First-principles data

| Compound | Space group | Method | Result | observed |
|---|---|---|---|---|
| Mg5In2Ga | I4/mcm | LDA | G 6 GPa; Young's modulus E 18 GPa | - |
| clinosafflorite (As$_{2}$Co) | - | r²SCAN | density 7.54 g/cm^3; energy above the convex hull of competing phases -24 meV atom⁻¹; E$_{coh}$ per atom 3.77 eV/atom | density 7.2 g/cm³ |
| CsGaSnTe4 | P4/nbm | r2SCAN+rVV10 | bulk modulus K 12 GPa | - |
| Ba$_{4}$InO | Cmcm | r²SCAN | hyperbolic window width ΔE 0.00 eV; C* 7; lightness in CIE L*a*b* colour space 71; color coordinate a* 1; b* value 6; total solar absorptance of a smooth, flat surface 53 % | - |